Computed values

Crystal	Space group	Theory	Result
MgBe3Se4	Amm2	r2SCAN+rVV10	magnetic moment 0.00 μB/atom
Al2VS4	P-3m1	r2SCAN+rVV10	bulk modulus 43 GPa